Simulation summary

[r²SCAN+rVV10] bilayer Re3Se4Cl (remark: this method failed a lab check: normal stiffness): interlayer normal stiffness = 50.0 GPa/nm
[HSE06 + SOC] Zn0.0625Mg0.9375S0.0625Se0.9375/indium phosphide heterostructure, strained to InP (110): valence band step from InP to Zn0.0625Mg0.9375S0.0625Se0.9375 = -1.329 eV, calculated band gap Eg of Zn0.0625Mg0.9375S0.0625Se0.9375 = 3.430 eV, calculated band gap Eg of InP = 1.384 eV
[r²SCAN+rVV10] P21/m Ta2Se3(10-1) on P-3m1 Ta2C(10-10): ideal work of separation (W_sep) = 1.98 J m-2, shortest distance across the interface = 2.51 Å, ΔΦ (Ta2Se3 relative to Ta2C) = 0.76 eV
[r²SCAN with HSE06 band edges] thallium on aluminum arsenide (110) (remark: this method failed a lab check: a barrier's change between two contacts on one III–V crystal; this method failed a lab check: a barrier's change between two nitrides or other such compounds on Si or Ge): electron injection barrier = 0.95 eV, hole injection barrier = 1.05 eV
[r²SCAN+rVV10] V3Sn(110)/tetragonal barium titanate (110) interface (remark: this method failed a lab check: work of separation): ideal work of separation (W_sep) = 2.58 J m-2
[a dielectric-dependent hybrid + SOC] Ba0.5Sr0.5Zr0.25Sn0.75O3/KTa0.5Nb0.5O3 heterostructure, strained to PrScO3 (001): valence band step from KTa0.5Nb0.5O3 to Ba0.5Sr0.5Zr0.25Sn0.75O3 = -0.421 eV, calculated band gap Eg of Ba0.5Sr0.5Zr0.25Sn0.75O3 = 5.179 eV, calculated band gap Eg of KTa0.5Nb0.5O3 = 3.208 eV
[r²SCAN+rVV10] AlGaAs2(112) [zincblende (110)] on top of InGaAs2(112) [zincblende (110)], coincidence cell 2 (remark: not checked against measurements): valence band step from InGaAs2 to AlGaAs2 = -0.39 eV, conduction band step from InGaAs2 to AlGaAs2 = 0.75 eV
[r²SCAN with HSE06 band edges] Ta2Si on InAs(110) (remark: this method failed its lab check): electron injection barrier = -0.41 eV, hole injection barrier = 0.66 eV
[a dielectric-dependent hybrid + SOC] Ba0.5Pb0.5SnO3/strontium stannate heterostructure, strained to SrSnO3 (001) (remark: this method failed a lab check: barrier for electrons): conduction band step from Ba0.5Pb0.5SnO3 to SrSnO3 = 0.547 eV
[r²SCAN with hybrid band edges] gallium nitride with an a-Sc0.7Tm0.3O0.91N0.39 overlayer (remark: a learned potential made the glass; 4f levels left out): valence band step from Sc0.7Tm0.3O0.91N0.39 to GaN = -0.63 eV
[r²SCAN+rVV10] R3c BaB2O4(11-20) on P-3m1 SrZn2As2(0001): ideal work of separation (W_sep) = 0.76 J m-2, shortest distance across the interface = 1.94 Å, interface dipole barrier = -1.59 eV
[r²SCAN+rVV10] AuSn4(001)/calcium fluoride (111) interface: shortest distance across the interface = 2.86 Å, interface dipole barrier = 0.62 eV